Task: estimate the r²SCAN result for La₂Co₂Te (P6₃/mmc) (remark: the magnetic order is undecided).
Answer: maximum local magnetic moment 1.75 μB, magnetisation μ_0M 0.21 T, abs(P(E_F)) 27 % and energy of the lowest non-ferromagnetic order relative to the ferromagnetic state 2 meV per magnetic atom

Task: estimate the r²SCAN result for Ti₆P₂N (C2/m).
Answer: density ρ 4.85 g/cm^3, energy relative to competing phases 22 meV atom⁻¹, cohesive energy per atom 5.66 eV/atom and D(E_F) 0.69 per eV per atom

Task: estimate the r²SCAN+U result for LiV₄O₅ (P-1).
Answer: net magnetic moment μ 0.00 μB per atom

Task: estimate the r²SCAN result for KLuGeS₄ (P2₁).
Answer: net magnetic moment μ 0.00 μB per atom

Task: estimate the r²SCAN+U result for CaMn₃Si₄O₁₂ (Im-3).
Answer: average volume per atom 8.8 Å3/atom

Task: estimate the r²SCAN result for LaBiIrO₆ (P-1).
Answer: energy of the lowest non-ferromagnetic order relative to the ferromagnetic state -183 meV per magnetic atom

Task: estimate the r²SCAN+U result for nickel manganite (NiMn₂O₄) (Cmc2₁).
Answer: calculated bandgap energy 0.66 eV

Task: estimate the r²SCAN+U result for Co₂O(PO₄) (C2/c).
Answer: maximal altermagnetic spin-splitting energy 0.47 eV, avg. altermagnetic splitting ΔE_avg 0.082 eV and energy of the lowest non-altermagnetic order relative to the lowest altermagnetic order 115.5 meV per magnetic atom

Task: estimate the r²SCAN result for Sr(N3)2 (Fddd).
Answer: density ρ 2.73 g/cm^3, energy relative to competing phases 37 meV atom⁻¹ and cohesive energy per atom 4.59 eV/atom
Experimentally, it has a density of 2.73 g/cm³.

Task: estimate the r²SCAN result for Li₃Ba₃Pb₂Bi (P-6m2) (no spin).
Answer: bulk modulus B 26 GPa

Task: estimate the PBE result for Heusler YAu₂In.
Answer: bulk modulus B 90 GPa

Task: estimate the r²SCAN result for Cr3O4 (Immm).
Answer: maximum local magnetic moment 2.57 μB, magnetisation μ_0M 0.00 T, abs(P(E_F)) 0.0 % and energy of the lowest non-ferromagnetic order relative to the ferromagnetic state -125 meV per magnetic atom

Task: estimate the r²SCAN+rVV10 result for Cs2AuSbCl6 (Fm-3m).
Answer: average volume per atom 29.8 Å3/atom

Task: estimate the r²SCAN result for Ti₃Os₂Ir (P-3m1).
Answer: net magnetic moment μ 0.00 μB per atom

Task: estimate the r²SCAN result for MnRhTe (F-43m).
Answer: ΔH_f -0.45 eV/atom

Task: estimate the r²SCAN result for Cs2CdHfO4 (P2/m).
Answer: density ρ 7.41 g/cm^3, energy relative to competing phases 160 meV atom⁻¹ and cohesive energy per atom 4.70 eV/atom

Task: estimate the r²SCAN+U result for TiHCl2 (C2/m).
Answer: calculated minimum direct band gap 1.76 eV

Task: estimate the r²SCAN result for zircon-type PaGeO₄.
Answer: shear modulus μ 60 GPa and Young's modulus 161 GPa

Task: estimate the r²SCAN result for Pb₂FeSbO₆ (C2/m).
Answer: maximum local magnetic moment 3.90 μB, magnetisation μ_0M 0.00 T and energy of the lowest non-ferromagnetic order relative to the ferromagnetic state -57 meV per magnetic atom

Q: What does r²SCAN give for Mn2Fe2O5 (C2/m)?
A: The ΔH_f is -1.77 eV/atom.

Q: What does r²SCAN give for YSbTe (Pnma)?
A: The bulk modulus B is 62 GPa.

Task: estimate the r²SCAN result for ZrAuAl (P6₃/mmc).
Answer: density ρ 9.44 g/cm^3, energy relative to competing phases 13 meV atom⁻¹, cohesive energy per atom 4.91 eV/atom and D(E_F) 0.56 per eV per atom

Task: estimate the PBE result for LiB₃N₆ (P31m).
Answer: ΔH_f -0.64 eV/atom

Q: What does r²SCAN give for CaNiGa₂ (Cmcm)?
A: The net magnetic moment μ is 0.00 μB per atom.

Q: What does r²SCAN give for EuIr2B (Fd-3m)?
A: The net magnetic moment μ is 1.57 μB per atom.

Q: What does r²SCAN give for CaC2-type gadolinium dicarbide?
A: The net magnetic moment μ is 0.00 μB per atom.

Q: What does LDA against the same mixture give for NbNiB (Cmcm) (compare: mixture)?
A: The LDA energy relative to the mixture of competing phases is 7 meV atom⁻¹.

Q: What does r²SCANh give for Ra₂TiPoO₆ (Fm-3m)?
A: The ΔH_f is -2.58 eV/atom.

Q: What does r²SCAN+rVV10 give for Ca5GeAs2 (Ama2)?
A: The net magnetic moment μ is 0.00 μB per atom.

Q: What does r²SCAN give for Li₃NO₄ (Pmn2₁)?
A: The density ρ is 2.37 g/cm^3, the energy relative to competing phases is 52 meV atom⁻¹ and the cohesive energy per atom is 3.94 eV/atom.

Task: estimate the r²SCAN+U result for columbite-type nickel niobate.
Answer: ΔH_f -2.65 eV/atom

Q: What does HSE06 give for Lu3AlO6 (R-3)?
A: The ΔH_f is -3.53 eV/atom.